According to r2SCAN molecular dynamics, the recoil ejection of OH from the surface of Si0.5Ge0.5(100), with OH on each dimer's Si and H on its Ge, on alternate sides of the row (OH launched as a whole with 5.792 eV along the outward normal, its O having 1 bond to surface Si and lying 0.57 Å below the outermost atom, 1.22 nm² surface cell, T = 0 K, single trajectory) has a net spin moment inside the atomic spheres of the OH at 6.97 fs of 0.00 Bohr magnetons, a net spin moment inside the atomic spheres of the OH at 15.38 fs of 0.00 Bohr magnetons, a net spin moment inside the atomic spheres of the OH at 25.88 fs of 0.41 Bohr magnetons, a net spin moment inside the atomic spheres of the OH at 40.88 fs of 0.59 Bohr magnetons and a net spin moment inside the atomic spheres of the OH at 58.88 fs of 0.66 Bohr magnetons. At the r2SCAN molecular dynamics level, the recoil ejection of OH from the surface of hydroxylated monoclinic ZrO2(-111), with 4.5 bridging OH per nm² (one run with OH recoiling as a unit at an initial 6.595 eV along the outward normal, bound to the surface by 2 O–Zr bonds, its O starting 0.39 Å below the uppermost atom, 1.33 nm² supercell at 0 K) (remark: the fragment may still share charge with the slab where its flight was stopped) shows a net spin moment inside the atomic spheres of the OH at 6.37 fs of 0.00 Bohr magnetons, a net spin moment inside the atomic spheres of the OH at 13.41 fs of 0.00 Bohr magnetons, a net spin moment inside the atomic spheres of the OH at 20.04 fs of 0.00 Bohr magnetons, a net spin moment inside the atomic spheres of the OH at 28.89 fs of 0.00 Bohr magnetons, a net spin moment inside the atomic spheres of the OH at 39.39 fs of 0.00 Bohr magnetons and a net spin moment inside the atomic spheres of the OH at 49.89 fs of 0.00 Bohr magnetons.